At the r2SCAN level, SnZrO<sub>3</sub> (R3m) shows a calculated band gap of 3.2 eV.

According to BLYP, Pb<sub>3</sub>Ta<sub>2</sub>O<sub>8</sub> (C2) (remark: doubtful: it includes the strain energy of another functional's geometry) has a formation energy of -2.1 eV/atom.

At the HSE06@PBE level, a 2D form of ordered In<sub>0.5</sub>Ga<sub>0.5</sub>S<sub>0.5</sub>Se<sub>0.5</sub> (+2.4% uniaxial strain in its plane, at right angles to a shortest lattice vector) shows a calculated smallest direct gap of 2.009 eV.

At the GW (G0W0@PBE) level, ordered TlGaS<sub>0.5</sub>Se<sub>1.5</sub> (P3m1) (at 1.5 GPa) (remark: doubtful: the gap is so narrow that the bands may be crossed or inverted) shows a calculated smallest direct gap of 0.176 eV.

According to PBEsol, BaSrTi2O6 (Amm2) (+1% biaxial strain in the (001) plane) has a volume of 12 Å³/atom.

When Ni (Fm-3m) is measured, the Debye temperature is 375 K (fcc). At the revPBE level, Ni shows an elastic Debye temperature of 473.1 K.

At the LDA level, Mn<sub>2</sub>FePd<sub>3</sub> (Cmmm) shows a longest distance from Fe to its first shell of neighbours of 2.675 Å.

According to PBEsol, a 2D form of HfSSe (on the lattice of PtSSe) has an electron affinity of 5.1 eV.

At the PET-OMat-S (machine-learned potential) level, ordered Ta<sub>0.5</sub>Nb<sub>0.5</sub>N (P-6) (-2.4% biaxial strain in the (0001) plane) shows a volume of 11 Å³/atom.

At the MACE-MPA-0+D3(BJ) (machine-learned potential) level, GeSi<sub>2</sub>N<sub>4</sub> (Imma) shows a volume of 9 Å³/atom.

According to PBEsol, LiNbO3-type InFeO<sub>3</sub> (remark: not the ground state) has a net magnetic moment of 0.6 μB/atom.

According to rev-vdW-DF2, ZrNb<sub>2</sub>N<sub>3</sub> (P-3m1) has a density of states within about 0.2 eV of the Fermi level of 0.457 states/eV per atom.

According to r2SCAN, Sn3Si2C (I-4m2) has a volume of 23 Å³/atom.

According to LDA, ScGeBi<sub>3</sub>Se<sub>7</sub> (P3m1) has a volume of 25 Å³/atom.

Experimentally, TiO2 (anatase, I41/amd) has an electron mass of 1 m_e (approximate). At the GLLB-SC level, TiO<sub>2</sub> (P4<sub>2</sub>/nmc) shows a mean electron effective mass of 1.05 m_e.

At the HSE06+D3(BJ) level, ordered SnS<sub>1.5</sub>Se<sub>0.5</sub> (Cm) (Cm order with 42% unlike pairs) (remark: doubtful: it includes the strain energy of another functional's geometry) shows an energy relative to the Cm order with 38% unlike pairs of -0.021 meV/atom.